Calculated properties

Within G0W0@ωB97X-D3(BJ)//ωB97X-D3(BJ), gaseous BMe2(iPr) (name: isopropyldimethylborane) (remark: not checked against measurements) is found to have a binding energy of occupied level 12 (counted from the highest, with levels of like energy grouped) of 22.1 eV, a binding energy of occupied level 13 (counted from the highest, with levels of like energy grouped) of 22.8 eV and a binding energy of occupied level 14 (counted from the highest, with levels of like energy grouped) of 24.7 eV.